First-principles data

DFT (LDA) gives RbZnCO₃F (space group P6̄m2, No. 187) (remark: doubtful: it includes the strain energy of another functional's geometry) an energy of formation of -1.8 eV/atom.

DFT-PBEsol predicts that Cs₂IrF₅ (space group P4/mmm, No. 123) has an energy of formation of -2.1 eV/atom.

hybrid DFT (HSE06) gives Co₆Ge₅Al (space group Cmmm, No. 65) a net moment of 0.5 μB/atom.

DFT-PBEsol predicts that Cs₂HgTe₂ (space group C2/m, No. 12) has an energy of formation of -0.7 eV/atom.

PET-MAD-S 1.6 (machine-learned potential) gives Zr₅Zn₂Al (space group I4/mmm, No. 139) a volume of 20 Å³/atom.

HISS+SOC predicts that CuIr₇ (space group Fm3̄m, No. 225) ((001) in-plane biaxial strain of -1%) has a computed band gap of 0.0 eV.

PET-OMAD-S+D3(BJ) (machine-learned potential) predicts that Hf₄SnS₁₀ (space group C2/m, No. 12) (remark: without LO-TO splitting) has a top optical phonon of 338 cm-1.

DFT (r2SCAN) predicts that CsMnC₃N₃ (space group Fm3̄m, No. 225) (-1.5% strain applied along the [111] axis) has a computed band gap of 0.0 eV.